Calculated properties

We ran rev-vdW-DF2 on the reaction CH₃NC(CH₃)NC* + O* → CH₂NC(CH₃)NC* + OH* on the Ir(111) surface (remark: not checked against measurements) and found that its reaction energy for separately adsorbed reactants and products is -0.14 eV.
When an oxygen–silicon divacancy in sinoite (disilicon dinitride oxide) (charge -3, spin 1/2, about C1 symmetry, nucleus: O with 2 Si at 1.63 Å, 4.28 Å from the atom with the most spin) is calculated with r2SCAN on HSE06 geometries, the ¹⁷O quadrupolar coupling constant CQ is -5.26 MHz and the spin-up minus spin-down electron count in the atom's Voronoi cell is 0.005 electrons.
When the electron-impact fragmentation of RuO₂H₂ gas into a rearranged Ru(O)H₂⁺ cation and the atomic anion O⁻ is calculated with CCSD(T)//ωB97X-D3(BJ) (remark: not checked against measurements; some of this molecule's thresholds have a large triples correction), the thermochemical threshold at 0 K is 12.39 eV.
When the gas-phase reaction Si(nBu)Cl3 → SiCl3 + nBu is calculated with a collision-limit estimate on ωB97M(2)//PBE0-D3(BJ) (remark: not checked against measurements), the upper-bound log10 k(p→∞) at 200 °C, with k in s⁻¹ is -22.8, the upper-bound log10 k(p→∞) at 300 °C, with k in s⁻¹ is -15.2 and the upper-bound log10 k(p→∞) at 400 °C, with k in s⁻¹ is -9.9.
When the aqueous cleavage of the Zn-O bond of Zn(OH)(H2O)2-OZn(OH)(H2O)2 (a cluster model of an oxide of In, Ga, Zn or Sn, such as IGZO or ITO) by Cl⁻ (3 further explicit waters, etchant at 1 mol/L, a path on which the metal first binds the new group) is calculated with PBE0-D3(BJ)/SMD//B3LYP-D4 (remark: this method missed its lab check; the change with temperature is unreliable; the metal has fewer neighbors than in many solids, so may react far more easily than its film; the metal may hold too few waters; ωB97M-V's barriers on metals are below measured ones; forms with a further bridge, which can be much lower, were left out), the lg(k/s⁻¹) per bond from Eyring theory at 80 °C and c(etchant) = 1 mol/L is 6.5.
When the surface reaction between MoF₆* and AlH₃* giving MoF₅* and AlH₃F* on molybdenum (110) is calculated with harmonic transition-state theory on r2SCAN+rVV10//rev-vdW-DF2 (remark: the same calculation in rev-vdW-DF2 missed its lab check on barriers; an adsorbed state has a lower form, perhaps behind a barrier; only an estimate, as no saddle converged; a reactant or product has no intact minimum; further bonds break past the saddle), the 200 °C forward rate constant per site at unit coverages, log10(k/s⁻¹) is -1.9, the 300 °C forward rate constant per site at unit coverages, log10(k/s⁻¹) is 0.6 and the 400 °C forward rate constant per site at unit coverages, log10(k/s⁻¹) is 2.4.
We ran r2SCAN on r2SCAN+rVV10 geometries on a Hf atom (in Cl3GaHHfO2; bonded to O and 3 Cl, and to O of the surface) of the adsorbed product of the step Ga-O-H* + HfCl4 → Ga-O-HfCl3* + HCl (earlier: GaMe3 binds at O-H and loses Me as CH4, then H2O replaces the grafted group's Me with OH, releasing CH4 (twice)) on silanol-terminated SiO₂ (α-cristobalite, (101) face) with 4.9 single ≡Si–OH sites per nm² (coverage 0.61 per nm²) (remark: the product may have lower forms) and found that its ground-state QTAIM charge of Hf is 2.44 e, its Hf Bader charge (core-hole state, incl. hole charge) is 2.49 e and its Bader electrons gained by the adsorbate upon core-hole creation (overestimates the charge transfer) is 0.14.
When single zirconium adatom on suspended monolayer TiS₂ (1T polytype) without defects is calculated with r2SCAN+rVV10 (remark: not checked against measurements), the energy barrier for passing through the monolayer from the landing site is 1.69 eV.
We ran r²SCAN on oxygen vacancy (V_O) in amorphous InGaZnO₄ quenched at 270 K/ps (168-atom sample no. 7, Fermi level at the conduction band minimum, against ½O2) (remark: a learned potential made the glass; not checked against measurements) and found that its minimum formation energy among the sites for charge 0 is 2.75 eV.
We ran HSE06 on r2SCAN geometries on an O atom (bonded to 1 In and 2 Ga; 3.43 Å from the defect) at an O vacancy (charge +2; the missing O was bonded to 2 In and 1 Ga; nearest metals In at 2.2 Å, Ga at 2.9 Å, Zn at 3.2 Å, In at 3.4 Å and Ga at 3.8 Å) in amorphous In-Ga-Zn-O (In:Ga:Zn = 2:1:1) (remark: such values missed their lab check; a learned potential made the glass) and found that its oxygen-17 quadrupolar coupling C_Q is 5.58 MHz.
We ran r²SCAN on cubic nickel monoaluminide (Pm-3m) (in tension along [110], other stresses relaxed) (remark: this method missed its lab check; in r2SCAN an instability sets in before the peak) and found that its theoretical tensile strength, taken at the first true-stress peak is 28.3 GPa and its σ_ideal/E is 0.127.
When the fragmentation of surface-bound Al(CH₃CH(CH₂)CH₃)3F into Al(CH₃CH(CH₂)CH₃)2F and CH₃CH(CH₂)CH₃ adsorbates on the aluminum-terminated (110) face of Al₃Ta is calculated with harmonic transition-state theory on optB88-vdW//rev-vdW-DF2 (remark: the same calculation in rev-vdW-DF2 missed its lab check on barriers; the barrier may be too low, as DFT didn't follow the whole path), the log10 k_fwd (s⁻¹) at 200 °C is 5.2, the log10 k_fwd (s⁻¹) at 300 °C is 6.5, the log10 k_fwd (s⁻¹) at 400 °C is 7.4 and the log10 of the reverse rate constant in s⁻¹ at 300 °C, per site at unit coverages is 4.6.
We ran LAK on r2SCAN geometries on an O atom (bonded to 3 In and 1 Ga at 1.96 to 2.42 Å) in amorphous In-Ga oxide (In:Ga = 2:1) (defect-free, quenched sample 2) (remark: such values missed their lab check; a learned potential made the glass) and found that its oxygen-17 quadrupolar coupling C_Q is 3.41 MHz.
We ran binary-encounter-Bethe (BEB) theory on Hartree-Fock orbitals with an ωB97M-V threshold on gaseous MnH (name: manganese monohydride) (remark: not checked against measurements; Hartree-Fock's electronic state may differ from DFT's; a ground state's spin is unsure) and found that its rate coefficient for ionization by electron impact (Maxwell–Boltzmann distribution, k_BT_e = 2 eV) is 8e-16 m³/s, its rate coefficient for ionization by electron impact (Maxwell–Boltzmann distribution, k_BT_e = 3 eV) is 3.7e-15 m³/s, its rate coefficient for ionization by electron impact (Maxwell–Boltzmann distribution, k_BT_e = 5 eV) is 1.5e-14 m³/s and its rate coefficient for ionization by electron impact (Maxwell–Boltzmann distribution, k_BT_e = 10 eV) is 5.1e-14 m³/s.
We ran r2SCAN+rVV10//rev-vdW-DF2 on the surface step SiH₃OC(CF₃)(CHC(CF₃)(O))* → SiH₂OC(CF₃)(CHC(CF₃)(O))* + H* on the Rh(111) surface (remark: the same calculation in rev-vdW-DF2 missed its lab check; it probably has a faster way to split; no saddle was found on the path; the slab's lower magnetic state isn't used; a reactant or product has no intact minimum; further bonds break past the saddle) and found that its maximum energy along the proposed reaction path, relative to the gas-phase reactant is -0.51 eV.
When an In atom (neighbours O at 2.09, 2.10, 2.12, 2.16 and 2.24 Å; nearest metal In at 3.06 Å; 2.15 Å from the defect) at an O vacancy (charge +1; the missing O was bonded to 3 In and 1 Zn; nearest metals In at 1.8 Å, In at 2.2 Å, Zn at 2.2 Å, In at 2.8 Å and In at 3.6 Å) in amorphous In-Zn-O with In:Zn = 2:1 is calculated with r²SCAN (remark: not checked against measurements; a learned potential made the glass; it may ionize in a larger cell; this method's Ga and In couplings were 30 to 70% too small in two measured radicals; the isotropic part lacks core polarization; this form is never the stable one in HSE06), the a_iso(¹¹⁵In) is 338 MHz, the weakest principal hyperfine coupling to the indium-115 nucleus is 317 MHz, the ¹¹⁵In hyperfine interaction along the principal axis of second-strongest coupling is 319 MHz and the ¹¹⁵In hyperfine coupling tensor principal component (largest in magnitude) is 379 MHz.
When B2 CdLu (r2SCAN structure) is calculated with HSE06 + Boltzmann transport with a constant relaxation time (remark: the same calculation in r2SCAN missed its lab check on Hall coefficients for a constant mean free path; the mean Hall coefficient's sign depends on the scattering that is assumed), the initial slope dρ_H/dB of the ordinary Hall resistivity at 295 K (negative if electron-like) is 0.652 ×10⁻¹⁰ m³/C.
We ran PBE0-D3(BJ)//ωB97X-D3(BJ) on dissociative electron ionisation of isolated ZnCl(NiPr₂) (products: ZnCl, rearranged NiPr₂⁺, 2 e⁻) (remark: not checked against measurements) and found that its thermochemical threshold at 0 K is 8.04 eV.
When the intermediate in the aqueous cleavage of the Si-O bond of Si(OSiH3)2(CH3)-OSiH3 (a cluster model of a low-k organosilicate) by HO2⁻ (keeping its O-O bond) (3 further explicit waters, etchant at 1 mol/L, associative path; at this point: adduct) is calculated with ωB97M-V/SMD//B3LYP-D4, the Si(central)–O(leaving) Wiberg index is 0.65, the IAO atomic charge at the Si centre is 1.74 e and the intrinsic atomic orbital (IAO) charge of the departing oxygen is -1.00 e.
We ran LAK on r2SCAN geometries on an O atom (bonded to 1 In and 3 Zn; 3.03 Å from the defect) at an O vacancy holding one H (charge +1; as H on metal; the missing O was bonded to 1 In and 4 Zn; nearest metals Zn at 1.8 Å, Zn at 2.2 Å, In at 2.2 Å, Zn at 2.6 Å and Zn at 2.7 Å) in amorphous In-Zn-O with In:Zn = 1:5 (remark: such values missed their lab check; a learned potential made the glass) and found that its oxygen-17 quadrupolar coupling C_Q is 1.78 MHz.
We ran CCSD(T)//ωB97X-D3(BJ) on the gas-phase ion-pair dissociation e⁻ + GeH₂(CO) → GeH(CO)⁺ + H⁻ + e⁻ (remark: not checked against measurements) and found that its thermochemical threshold at 0 K is 9.71 eV.
We ran PBE0-D3(BJ)/SMD//B3LYP-D4 on the formation of P(O)(OH)₂(OMo(O)₂(OH)) and Mo(O)₂(OH)₂ from H₃PO₄ and Mo(O)₂(OH)(OMo(O)₂(OH)) in water (undissociated molecules at 1 mol/L in pure water, no explicit solvent) (remark: checked against only a few measurements) and found that its ΔG at 25 °C is 13.2 kJ mol⁻¹.
We ran HSE on a substitutional iron impurity at the boron site in h-boron nitride (P6₃/mmc) (remark: this method missed its lab check on levels) and found that its zero-phonon line for hole capture in charge state -1 is 3.68 eV, its reorganisation energy λ for hole capture by a centre of charge -1 is 0.43 eV, its mean phonon energy ħω for hole capture at q = -1 is 124 meV, its classical energy barrier for hole capture by multiphonon emission at charge -1 is 6.10 eV, its peak photon energy emitted if hole capture by the -1 charge state is radiative is 3.25 eV and its emission FWHM at 300 K for hole capture in charge state -1 is 0.55 eV.
When an O vacancy holding two H in amorphous Ga-Zn oxide (Ga:Zn = 1:2) (mean over sites) is calculated with DD-PBE0 + transition-state theory with r2SCAN prefactors (remark: a learned potential made the glass; not checked against measurements), the lg(k/s⁻¹) for the lowest-barrier H jump from metal to metal at 100 °C in charge state 0 is 4.7, the lg(k/s⁻¹) for the lowest-barrier H jump from metal to metal at 250 °C in charge state 0 is 7.1 and the lg(k/s⁻¹) for the lowest-barrier H jump from metal to metal at 400 °C in charge state 0 is 8.5.
When the reaction Mo(NtBu)2(NMe2)2 → Mo(NtBu)2(NMe2)* + NMe2* (with further changes of bonds; Mo(NtBu)2(NMe2)2 = bis(tert-butylimido)bis(dimethylamido)molybdenum) on Cu₂O(100) with 5.6 bridging OH/nm² (model of native copper oxide) (1.43 nm² cell) is calculated with r2SCAN+rVV10 (remark: this method missed its lab check on barriers; a lower path may exist), the surface reaction barrier starting from the adsorbed state is 0.98 eV and the transition-state energy referenced to the reactants at infinite separation is -0.36 eV.
We ran ωB97M-V/SMD//B3LYP-D4 with 12 explicit outer waters plus a DLPNO-CCSD(T) correction found without them on the aqueous equilibrium [HfF(H2O)7]³⁺ + F⁻ ⇌ [HfF2(H2O)6]²⁺ + H2O (remark: the same calculation in ωB97M-V/SMD missed its lab check; the method's mean absolute error on like measurements is 2.3 log units) and found that its log stability constant (log₁₀ K) at 25 °C is 7.9.
When gaseous Ru(CO)4(CNMe)⁻ (doublet, in loosely held pieces, anion of: tetracarbonyl(methyl isocyanide)ruthenium) is calculated with ωB97X-D3(BJ), the smallest Ru–C separation is 1.881 angstrom.
We ran binary-encounter-Bethe (BEB) theory on Hartree-Fock orbitals with an ωB97M-V threshold on gaseous SnCl (name: tin monochloride) (remark: not checked against measurements) and found that its electron-impact total ionization cross section (TICS) at 50 eV is 8.01 Å², its electron-impact total ionization cross section (TICS) at 70 eV is 7.85 Å², its electron-impact total ionization cross section (TICS) at 100 eV is 7.15 Å², its electron-impact total ionization cross section (TICS) at 200 eV is 5.18 Å², its electron-impact total ionization cross section (TICS) at 500 eV is 2.83 Å² and its electron-impact total ionization cross section (TICS) at 1000 eV is 1.67 Å².
When one He atom on free-standing monolayer h-BN with a four-atom hole (one N and its three neighbours) whose 6 rim atoms each carry one H is calculated with RPBE-D3(0) on r2SCAN+rVV10 geometries (remark: r2SCAN+rVV10 missed its lab check on the few such cases measured; partly strain, at r2SCAN+rVV10's lattice constant), the permeation TS energy (gas-phase reference) is 0.24 eV and the permeation barrier from the physisorbed state is 0.269 eV.
When monoclinic Nb6C5 (C2/m) is calculated with rev-vdW-DF2 (remark: not checked against measurements), the ΔGf(200 °C), harmonic approximation is -0.674 eV atom⁻¹, the ΔGf(300 °C), harmonic approximation is -0.670 eV atom⁻¹ and the ΔGf(400 °C), harmonic approximation is -0.666 eV atom⁻¹.
When an O atom (neighbours Ga at 1.86 Å (which has 4 O), Ga at 1.89 Å (3 O), Ga at 1.90 Å (5 O); 2.91 Å from the defect) at an O vacancy holding one H (charge 0; as H on metal; the missing O was bonded to 3 Ga; nearest metals Ga at 1.7 Å, Ga at 1.8 Å, Ga at 1.9 Å, Ga at 3.3 Å and Ga at 3.3 Å) in amorphous Ga2O3 is calculated with r²SCAN (remark: a learned potential made the glass; this form is never the stable one in HSE06), the s-like net spin within the atom's PAW radius is 0.006 electrons and the p-orbital spin population in the atom's PAW sphere is 0.043 electrons.
When F⁻-induced Si–O scission of SiF₃-OSi(NH₂)₃ (SiON cluster model) in water (3 further explicit waters, etchant at 1 mol/L, associative path) is calculated with PBE0-D3(BJ)/SMD//B3LYP-D4 (remark: this method missed its lab check), the ΔGRC relative to isolated reactants (T = 25 °C) is 34.8 kJ mol⁻¹, the free energy of intermediate 1 (adduct) at 25 °C with respect to the separated reactants is -22.7 kJ mol⁻¹, the Gibbs energy of the Si–O bond-forming transition state (TS2) at 25 °C measured from the reactants at infinite separation is 6.6 kJ mol⁻¹, the Gibbs free energy change from the separated reactants to the second intermediate, an adduct, at 25 °C is -9.8 kJ mol⁻¹, the free energy of the H-transfer transition state TS3 relative to the isolated reactants at 25 °C is -10.1 kJ mol⁻¹ and the G_rel of the 3rd intermediate (adduct, T = 25 °C, zero at isolated reactants) is -20.8 kJ mol⁻¹.